[r²SCAN ΔSCF on HSE06 geometries] SiO2/Si(001) (model 4), Si atom (bonded to 1 O at 1.67 Å and 3 Si at 2.31 to 2.40 Å; 2.0 Å into the Si from the interface) in a stack (remark: atoms' shifts narrowly missed their lab check; one small model of the interface; the frozen core made Si's shifts 12% too large in test molecules): ΔBE(Si 2p) vs. the mean in the Si interior = 0.82 eV